Simulation summary

- Al (space group Fm$\bar{3}$m, no. 225), cleavage through a sheet of V on Al sites in the (111) plane, 1 V per 4 primitive in-plane unit cells (planar density 3.63 × 10¹⁴ cm⁻²), electrically neutral cell, fracture plane between layers initially 2.30 Å apart: r2SCAN+rVV10 on r2SCAN geometries (remark: not checked against measurements) relaxed cleavage energy (sum over both faces) 2.42 J/m^2
- 4H-SiC, pair made of a F-on-C substitution and a Si vacancy (F$_\text{C}$–V$_\text{Si}$), 4H polytype, charge 0, spin 1/2, on the hexagonal site of C and the quasi-cubic site of Si, about C1 symmetry, nucleus: Si with 4 C at 1.83 to 1.90 Å, 1.83 Å from the atom with the most spin, the 3rd highest in isotropic coupling's size of 3 such: DD-PBE0 on HSE06 geometries (remark: the isotropic part lacks core polarization) ²⁹Si isotropic hyperfine coupling constant 24.7 MHz, axial spin-dipolar term b of the ²⁹Si A-tensor (A∥ = a$_{iso}$ + 2b) -1.19 MHz
- surface reaction Al(CH$_{3}$CH(CH$_{2}$)CH$_{3}$)2(ads) + TaF$_{5}$(ads) → Al(CH$_{3}$CH(CH$_{2}$)CH$_{3}$)2F(ads) + TaF$_{4}$(ads) on Al-terminated Al$_{3}$Ta(110): rev-vdW-DF2 breaking Ta-F bond distance at the TS 2.56 Å, r(Al···F) of the newly forming bond in the transition structure 2.46 Å, absolute value of the transition-state imaginary frequency, frozen slab 146 1/cm, total net Bader charge of the adsorbed species in the TS geometry -2.53 e, ZPVE correction to the forward barrier height -0.02 eV
- Si-doped Pca21 HfO$_{2}$, 6.25% of cation sites, with (010)-layered dopants occupying adjacent cation planes in sequence, Hf$_{30}$Si$_{2}$O$_{64}$ simulation cell under stress-free conditions, homogeneous 180° switching through the Pbcm structure with oxygen crossing the metal-atom planes: LDA (remark: the same calculation in r2SCAN+rVV10 missed its lab check; real films switch at far lower fields) intrinsic E$_{c}$ from the steepest slope of the path (forward) 30.9 MV/cm, intrinsic coercive field from max. dE/dP along the path, backward switching 20.4 MV/cm
- a-In–Ga–Zn–O with cation ratio In:Ga:Zn = 2:3:1, O atom (bonded to 2 In, 1 Ga and 1 Zn; 3.27 Å from the defect) at an O vacancy (charge 0; the missing O was bonded to 1 In, 1 Ga and 1 Zn; nearest metals Ga at 1.4 Å, Zn at 2.0 Å, In at 2.0 Å, In at 3.3 Å and Zn at 3.4 Å): r2SCAN (remark: not checked against measurements; a learned potential made the glass; with the core hole its sign may differ) initial-state contribution to the O 1s binding energy shift from the average over O atoms in the defect-free film 0.00 eV, ΔE$_{B}$(O 1s, initial state) with respect to the same site in the defect-free cell -0.14 eV
- POF → PF + O (gas phase): r2SCAN-D4//ωB97X-D3(BJ) (remark: not checked against measurements) bond dissociation energy D_0 6.91 eV
- rutile-type TiO$_{2}$–HfO$_{2}$ superlattice with (001) interfaces, alternating 2 and 2 cation layers, stress-free, space group I$\bar{4}$: r2SCAN+rVV10 (remark: not checked against measurements; functionals give different space groups) O contribution to the valence band maximum 0.99, Ti character of the CBM 0.94
- GaN, Co in an interstitial position (Co$_\text{i}$), charge +1, spin 1, about C3v symmetry, nucleus: Ga with 4 N at 1.94 to 1.95 Å, 4.06 Å from the atom with the most spin, mean of 3 alike: PBEsol on HSE06 geometries (remark: the isotropic part lacks core polarization) gallium-69 contact hyperfine constant 56.0 MHz, anisotropic part (A∥ − a$_{iso}$)/2 of the ⁶⁹Ga hyperfine interaction 3.30 MHz
- lanthanum-doped Hf$_{0.75}$Zr$_{0.25}$O$_{2}$ in the polar Pca2_1 phase, La on 12.5% of cation sites with compensating V_O on 3.12% of O sites, stress-free, Hf$_{21}$Zr$_{7}$La$_{4}$O$_{62}$ SQS supercell, one configuration: r2SCAN (remark: not checked against measurements) mean electronic dielectric constant 4.71
- a-HfO$_{2}$, reaction Hf-O + H2 → Hf-H + H-O of one molecule with one Hf-O bond, bond selected as typical, Hf–O distance 2.2 Å, first shell of 8 O for the attacked Hf and 3 Hf for the leaving O, Hf–O–Hf angles involving the bond 103°, 144°: transition-state theory on r2SCAN+rVV10 (remark: not checked against measurements; a learned potential made the glass; other bonds change too; may be several orders of magnitude too high; the search is unsure in glasses with a metal; includes the molecule's move from another atom, where it may react more easily; rough, as the saddle's unstable mode wasn't resolved; the attacked bond doesn't fully break; a higher saddle may lie on the way; no tunnelling or back reaction) log₁₀ k (k in s⁻¹, from the reactant complex, 25 °C) -26.3
- gas-phase reaction AlCl2(dmp) → AlCl2 + dmp, dmp: 3-dimethylaminopropyl: ωB97M(2)//PBE0-D3(BJ) (remark: not checked against measurements) BDE_298 474.3 kJ/mol
- reaction SiF$_{4}$* → SiF$_{3}$* + F* on Ru/Si-terminated CsCl-type RuSi(110): RPBE//rev-vdW-DF2 (remark: DFT didn't follow the whole path) E$_{a}$ from the adsorbed reactant 1.30 eV, transition-state energy relative to the gas-phase reactant 1.40 eV
- individual Mg atom on free-standing graphene with a pore-6 defect (six atoms of one ring removed) and 6 O substitutionals on the rim sites: rev-vdW-DF2 on r2SCAN+rVV10 geometries (remark: not checked against measurements) cross-layer diffusion barrier starting at the landing site 0.30 eV
- gaseous InMeCl, name: chloro(methyl)indium: binary-encounter-Bethe (BEB) theory on Hartree-Fock orbitals with an ωB97M-V threshold (remark: not checked against measurements) k$_{iz}$ (Maxwellian, T$_{e}$ = 2 eV) 4.6e-16 m³/s, k$_{iz}$ (Maxwellian, T$_{e}$ = 3 eV) 3e-15 m³/s, k$_{iz}$ (Maxwellian, T$_{e}$ = 5 eV) 1.7e-14 m³/s, k$_{iz}$ (Maxwellian, T$_{e}$ = 10 eV) 8e-14 m³/s
- gas-phase dissociative electron attachment e⁻ + HfCp2Cl2 → HfCp2Cl⁻ + Cl: PBE0-D3(BJ)//ωB97X-D3(BJ) (remark: not checked against measurements) thermodynamic energy threshold E$_{thr}$ at 0 K 4.18 eV
- TaN (space group P$\bar{6}$m2, no. 187): optB86b-vdW on r2SCAN geometries E$_{f}$ -1.33 eV atom⁻¹ [measured: TaN (phase not stated): formation enthalpy = -58.2 kcal/mol (298 K)]
- amorphous Si$_{36}$O$_{75}$H$_{6}$ cell representing SiO$_{2}$ with one OH per six silicon atoms, one Kr atom, bottleneck site of one supercell, within a ring formed by 10 Si and 10 O atoms, centred 0.55 Å from the closest atom of the undistorted network, shortest contact Kr···H = 2.52 Å: transition-state theory on r2SCAN+rVV10 (remark: not checked against measurements; the glass is a bond-switching model; uncertain by an order of magnitude or more; a real film may be far more permeable) log10 permeability coefficient (mol m⁻¹ s⁻¹ Pa⁻¹) for that cell at 200 °C, dilute gas -38.2, log10 permeability coefficient (mol m⁻¹ s⁻¹ Pa⁻¹) for that cell at 400 °C, dilute gas -31.1
- HfZrO$_{4}$ (space group Pc, no. 7), interstitial Mg diffusion, an ordered alloy, path: the lowest for long-range travel along one line, charge +2: HSE06 (remark: a rival form or path lies close; not checked against measurements) ΔP$_{min}$, lowest principal value of the transition-state elastic dipole tensor less the orientational average of the ground-state one (P > 0 for expansion) -13.1 eV, intermediate principal value of the saddle-point elastic dipole tensor relative to the orientation-averaged ground state (positive = expansive) -2.3 eV, maximum eigenvalue of the elastic dipole difference P$_{saddle}$ − ⟨P$_{gs}$⟩, with ⟨ ⟩ the average over orientations (positive = expansive) 8.6 eV
- amorphous Ga-Zn oxide (Ga:Zn = 2:1), Zn atom (bonded to 5 O; 3.19 Å from the defect) at an O vacancy (charge 0; the missing O was bonded to 3 Ga; nearest metals Ga at 1.4 Å, Ga at 1.6 Å, Ga at 2.3 Å, Zn at 3.2 Å and Ga at 3.3 Å): HSE06 on r2SCAN geometries (remark: such values missed their lab check; a learned potential made the glass) ⁶⁷Zn quadrupolar coupling constant C_Q -21.9 MHz
- gas-phase reaction WO2Cl2 → WOCl2 + O: r2SCAN-D4//PBE0-D3(BJ) (remark: not checked against measurements; a ground state's spin is unsure) BDE_298 701.5 kJ/mol
- aqueous cleavage of the Hf-N bond of Hf(NH2)3-NHHf(NH2)3 (a cluster model of a nitrogen-rich nitride of Hf) by OH⁻, reactants plus 3 explicit H2O, etchant conc. 1 M, hydrolysis route: B3LYP-D4/C-PCM (remark: this method missed its lab check; the metal has fewer neighbors than in many solids, so may react far more easily than its film; the metal may hold too few waters; ωB97M-V's barriers on metals are below measured ones; forms with a further bridge, which can be much lower, were left out) G(top) − G(bottom) at 25 °C for the two points that set the ωB97M-V barrier 39.2 kJ/mol
- low-density a-InGaZnO$_{4}$ (ρ = 5.24 g/cm³), O atom (neighbours Ga at 1.85 Å (which has 4 O), Ga at 1.90 Å (5 O), In at 2.09 Å (3 O); 3.79 Å from the defect) at an O vacancy holding one H (charge -1; as H on metal; the missing O was bonded to 2 In and 2 Zn; nearest metals In at 1.5 Å, In at 2.1 Å, Zn at 2.5 Å, Zn at 2.6 Å and Ga at 3.9 Å): HSE06 on r2SCAN geometries (remark: such values missed their lab check; a learned potential made the glass; metals trap two of the electrons, and in HSE06 such forms are almost never as stable as charge +1) ¹⁷O quadrupole coupling C_Q (eQV_zz/h) 4.24 MHz, asymmetry parameter of the nuclear quadrupole interaction 0.38
- one F atom replacing one O atom in amorphous In-Ga oxide (In:Ga atomic ratio 3:1), O site with Ga–O = 1.91 Å and In–O = 2.20, 2.21, 2.33 Å before defect formation: HSE06 (relaxed in HSE06) (remark: a learned potential made the glass; not checked against measurements; one site in one model) (−1/+1) defect level below the bottom of the conduction band -0.71 eV
- a-In-Zn-O (cation ratio In:Zn = 1:3), O atom (bonded to 2 In and 2 Zn; 2.62 Å from the defect) at an O vacancy (charge +2; the missing O was bonded to 1 In and 4 Zn; nearest metals Zn at 2.0 Å, Zn at 2.0 Å, In at 2.3 Å, Zn at 2.8 Å and Zn at 2.9 Å): LAK on r2SCAN geometries (remark: such values missed their lab check; a learned potential made the glass; the sign means little, as η is near 1) ¹⁷O quadrupole coupling C_Q (eQV_zz/h) -2.23 MHz